Simulation summary

* Al2Au3Cu (Pmc2_1, #26): r²SCAN compression modulus 141 GPa
* Cd2HgF6 (P-6, #174): DD-RSH-CAM with spin-orbit coupling calculated Eg^dir − Eg (DD-RSH-CAM) 0.28 eV
* Cu4NiGe (P2_1/m, #11), (010) face, spin-restricted: r²SCAN specific surface energy 1.4 J m-2
* Fe3NiZn2O8 (C2/m, #12): r²SCAN+U atomic volume 11 Å3/atom
* VHf2Si2 (P4/mbm, #127), (110) face: r²SCAN specific surface energy 2.4 J m-2
* ordered Ga0.2Al0.8As (P2_1, #4): r²SCAN+rVV10 compression modulus 77 GPa
* K2Gd4MgHf2O12 (C2/c): r²SCAN atomic volume 14 Å3/atom
* H3OCdCl2F (P-3m1, #164): r²SCAN+rVV10 atomic volume 14 Å3/atom
* Sc7PtPdBi7Sr16O48 (P1, #1): r²SCAN formation energy ΔEcp relative to the most competing phases 5 meV per atom
* Bi6Sr4O19 (I23, #197): HSE formation energy per atom -1.4 eV/atom
* Rh3W (P6_3/mmc, #194), (10-10) face: r²SCAN work function φ 4.8 eV
* SnSc17Se18S18 (P1, #1): HSE calculated band gap 1.1 eV
* ScLa5 (Cmcm, #63): DFT-LDA compression modulus 32 GPa
* Zr2SiAs (P63/mmc): r²SCAN atomic volume 21 Å3/atom
* GaInTe3 (Cm, #8): r²SCAN compression modulus 23 GPa
* Cu2CdSiS4 (Pc): r²SCAN+rVV10 formation energy per atom -0.6 eV/atom